DFT results

Crystal; Space group; Case; Method; Result
TiSi3C4; R3m; at 4 GPa; RS-DDH; theoretical band gap 1.80 eV
BaGeSb; No. 187; with the lattice vectors of BaGeAs; PBEsol+D3(BJ); density of states within about 0.2 eV of the Fermi level 0.543 states/eV per atom
Sr₃CaS₂O₂; No. 65; -; DFT (PBEsol); "transverse speed of sound in a polycrystal 3.318 km/s; elastic Debye temperature 393.6 K"
Au₂ZnSiSe₂Te₂; No. 5; -; B3LYP; theoretical smallest direct gap 2.465 eV